Calculations on monoclinic Pb3Ta2O8 (C2, monoclinic) with r²SCAN yield an average distance from the Ta site to its 4 nearest neighbors of 1.885 angstrom. With GGA-PBEsol, we obtain for monoclinic Al3Ta3N8 (Pm, monoclinic) an average distance from the Ta site to its 4 nearest neighbors of 1.956 angstrom. With GGA-PBE, we obtain for monoclinic NiSnTa2O8 (C2/m, monoclinic) an average distance from the Ta site to its 4 nearest neighbors of 1.876 angstrom.